First-principles data

Compound & Space group & Theory & Result \\
\hline
AgCs$_2$P & Cmcm, no. 63 & PBE & theoretical lowest direct bandgap 1.02 eV \\
YLiSiO$_4$ & I$\bar{4}$, no. 82 & HSE06 & theoretical lowest direct bandgap 6.74 eV; ρ 4.10 g cm⁻³; decomposition energy (negative if stable) 113 meV per atom \\
BeFeSi & Fdd2, no. 43 & HSE06 & theoretical lowest direct bandgap 1.63 eV \\
TlLiO$_2$ & I4$_1$/amd, no. 141 & HSE06 & theoretical lowest direct bandgap 2.55 eV \\